At the mBEEF level, Hf4Te3Se (C2) shows a mixing energy relative to HfSe and HfTe in the I41md structure of 36.09 meV per atom.

According to DFT (LDA), Hf2TeSe (Pc) (remark: doubtful: it includes the strain energy of another functional's geometry) has a mixing energy relative to HfSe and HfTe in the I41md structure of 61.58 meV per atom.